Calculated properties

Task: estimate the r2SCAN+rVV10 result for a top Zn atom (originally bonded to 3 O) carrying 1 dmae (the surface has 1 H on its O atoms; dmae = 2-dimethylaminoethoxide) on bare (101̄0) surface of wurtzite ZnO (1.34 nm² surface cell).
Answer: Δz(Zn), outward positive 0.22 Å and remaining surface coordination of the Zn atom, ligands excluded 2